GaSbO4 (Cmmm)
functional: HSE06
calculated direct band gap: 3.05 eV
bandgap calculated with spin–orbit coupling (SOC): 3.06 eV